DFT results

triclinic Li2Ag4P6O18·2H2O (space group P-1); r2SCAN shifted to the HSE06 gap; photon energy hν at the 1 per micron onset of direct absorption 5.27 eV; calculated absorption edge offset above Eg 0.98 eV; photon energy hν at the 10 per micron onset of direct absorption 7.44 eV; α at 589 nm (direct transitions only) 0.00 per μm; photovoltaic efficiency limit of a 0.5 μm film from direct optical transitions 0.0 %